First-principles data

When a Zn atom (neighbours O at 1.94, 2.03 and 2.04 Å; H at 1.69 Å; nearest metal Zn at 2.67 Å; 1.69 Å from the defect) at an O vacancy holding one H (charge +1; as H on metal; the missing O was bonded to 1 In and 3 Zn; nearest metals Zn at 1.8 Å, Zn at 1.8 Å, Zn at 2.0 Å, In at 2.4 Å and Ga at 3.6 Å) in amorphous mixed oxide of indium, gallium and zinc in the atomic proportions 1:1:4 is calculated with HSE06 on r2SCAN geometries (remark: such values missed their lab check; a learned potential made the glass), the zinc-67 quadrupolar coupling C_Q is -16.5 MHz and the EFG tensor asymmetry is 0.36. When an ordered monolayer of the sulfonic acid C6H6O3S (R-SO3H → RSO3* + H*, R = phenyl, H* on a surface anion) on adsorbate-free wurtzite-structure ZnO(10-10) (3.98 molecules per nm², 2 per cell) is calculated with r2SCAN+rVV10 on rev-vdW-DF2 geometries (remark: this kind of calculation missed its lab check; such changes were mostly too negative), the vacuum level shift ΔE_vac on coating, excluding band bending is -0.72 eV. We ran DD-PBE0 on HSE06 geometries on a F atom occupying an O lattice site neighboring a F atom occupying an O lattice site (FO–FO) in monoclinic ZrO2 (charge +1, spin 1/2, on the O site with 3 Zr at a mean 2.09 Å and the O site with 3 Zr at a mean 2.09 Å, about C1 symmetry, nucleus: Zr with 7 O at 2.07 to 2.30 Å, 3.33 Å from the atom with the most spin) (remark: not checked against measurements) and found that its ⁹¹Zr quadrupole coupling constant C_Q is -21.4 MHz. When diffusion of the pair of substitutional Sn and a vacancy on Si sites along the (114)[1-10] symmetric tilt grain boundary in C11b MoSi2 is calculated with r²SCAN (remark: not checked against measurements; may be too low, as the bulk's cell is small), the segregation energy relative to the same defect in bulk MoSi2 (negative = favourable) is -3.91 eV. We ran PBEsol on the band of the bend of OH bonded to Si (the highest in wavenumber of 3 such; one mode per cell) at the reacting site after the step O-H* + RuCpEt(CO)2 → O-Ru(C5H5)(CO)2* + C2H6 on α-cristobalite SiO2(101) surface with 4.9 single silanol groups per nm² (1.6 nm² cell) (remark: not checked against measurements; the product may have lower forms) and found that its infrared intensity per cell for polarization perpendicular to the surface is 51 km/mol. We ran ωB97M-V/C-PCM//B3LYP-D4 on the aqueous cleavage of the Ge-O bond of Ge(OH)3-OH by H2O2 (keeping its O-O bond) (3 further explicit waters, etchant at 1 mol/L, associative path) (remark: this method missed its lab check; in ωB97M-V/SMD it lies below a neighboring minimum, so is no barrier from that side) and found that its G_rel of the Ge–O bond-forming, H-transfer transition state TS1 (25 °C, zero at separated reactants) is 45.7 kJ mol⁻¹. We ran transition-state theory on PBEsol with r2SCAN+rVV10's prefactor on Al/Ag(110) (single adatom) (remark: the same calculation in r2SCAN+rVV10 missed its lab check on barriers; the prefactor is assumed, and may be tenfold off) and found that its single-path rate of place exchange between adatom and surface atom at 25 °C is 1.9e+09 s⁻¹, its single-path rate of place exchange between adatom and surface atom at 100 °C is 8.5e+09 s⁻¹, its single-path rate of place exchange between adatom and surface atom at 250 °C is 4.6e+10 s⁻¹ and its single-path rate of place exchange between adatom and surface atom at 400 °C is 1.2e+11 s⁻¹. When an O atom (bonded to 2 Ga and 1 Zn; 2.77 Å from the defect) at an O vacancy holding one H (charge -1; as H on metal; the missing O was bonded to 4 Zn; nearest metals Zn at 1.6 Å, Zn at 1.8 Å, Zn at 1.8 Å, Zn at 2.3 Å and Zn at 3.1 Å) in amorphous mixed oxide of indium, gallium and zinc in the atomic proportions 1:3:6 is calculated with r²SCAN (remark: not checked against measurements; a learned potential made the glass; metals trap two of the electrons, and in HSE06 such forms are almost never as stable as charge +1; without the cell's charged background, about 0.2 eV higher per unit of positive charge; with the core hole its sign may differ), the initial-state O 1s core-level shift (CLS) from the mean O binding energy in the defect-free film is 0.35 eV and the defect-induced initial-state shift in the O 1s binding energy of the same atom is -0.10 eV. We ran r2SCAN molecular dynamics on the recoil ejection of Hf from the surface of monoclinic HfO2(-111), OH-terminated with 2.3 terminal and 2.3 bridging groups per nm², where Br substitutes for OH at 0.8 per nm² (kick along the outward normal to the Hf atom, which has 6 Hf-O and 1 Hf-Br bonds to the surface and lies 2.12 Å below the highest atom, 1.31 nm² cell at 0 K, one trajectory after a recoil of 22.12 eV) and found that its ΔE_pot(t = 147.75 fs) is 13.43 eV, its ΔE_pot(t = 203.33 fs) is 15.61 eV and its ΔE_pot(t = 245.93 fs) is 13.97 eV. When the etch step (*Si)2(*SiH)Si• + Br2(g) → (*Si)2(*SiH)SiBr + Br(g) (the dangling bond taking Br from Br2) on silicon (100) surface in the 2×1 reconstruction with one hydrogen atom at each end of every dimer (1.18 nm² cell) is calculated with r2SCAN+rVV10 (remark: this method missed its lab check on barriers; no saddle was found; semilocal DFT tends to lower or remove radicals' barriers), the energy barrier measured from the path's initial state is 0.00 eV and the overall E_a (max. rise from any state to a later one, incl. desorption) is 0.57 eV. When a shorted capacitor of wurtzite AlN (0001) between Ru(0001) electrodes (8 cation planes thick, hcp Ru strained to fit the film, abrupt single-domain model, with 2/3 N added for each outermost cation at its top interface, polarized away from the top interface) is calculated with RPBE on r2SCAN+rVV10 geometries (remark: the same calculation in HSE06 missed its lab check), the E_C − E_F at the interface that the polarisation points away from is 1.46 eV, the φ_Bn at the interface where P points from the film into the electrode is 2.73 eV, the Φ_p (P pointing away from the interface) is 2.90 eV and the hole Schottky barrier height with polarization pointing toward the interface is 1.63 eV. When CH3C(C)NCCHN* → CH3C(C)NC* + HCN* on the Al/Co-terminated CoAl(110) surface with 14.3 preadsorbed Al atoms/nm² (0.91 nm² cell) is calculated with harmonic transition-state theory on optB88-vdW//rev-vdW-DF2 (remark: the same calculation in rev-vdW-DF2 missed its lab check on clean surfaces' barriers; the barrier may be too high, as the path starts above the reactants' lowest state; the surface itself rearranges; the barrier may be too low, as DFT didn't follow the whole path), the lg(k_rev/s⁻¹) at 300 °C, site-normalised, unit coverages is 2.5. We ran HSE06 on r2SCAN+rVV10 geometries on Ba,W-codoped polar orthorhombic ZrO2 (Pca2₁) with 6.25% Ba and 6.25% W on the cation sites (stress-free, one quasi-random Zr28Ba2W2O64 cell, uniform polarization reversal with the polar and spacer layers swapping roles) (remark: not checked against measurements) and found that its energy barrier to polarisation reversal, ΔE_b is 11.9 meV per formula unit. When a Zn atom (bonded to 4 O; 2.63 Å from the defect) at interstitial H (charge -1; as a hydroxyl; nearest metals Zn at 2.6 Å, Ga at 2.7 Å, In at 2.7 Å, In at 2.7 Å and Zn at 3.1 Å) in amorphous mixed oxide of indium, gallium and zinc in the atomic proportions 2:1:1 is calculated with LAK on r2SCAN geometries (remark: such values missed their lab check; a learned potential made the glass; it may ionize in a larger cell; metals trap two of the electrons, and in HSE06 such forms are almost never as stable as charge +1), the zinc-67 quadrupolar coupling C_Q is 13.0 MHz. We ran PBEsol on Re diffusion in bulk hcp Ru (remark: the same calculation in r2SCAN missed its lab check) and found that its Re–V pair migration energy (Ru sites) is 2.54 eV. We ran ωB97M-V//ωB97X-D3(BJ) on the reactant complex of the gas-phase protolysis In(CH3)(OH)2 + H2O → In(OH)3 + CH4 (singlet) (remark: not checked against measurements) and found that its H(298 K) − ΣH(free reactants, 298 K) is -62.9 kJ mol⁻¹.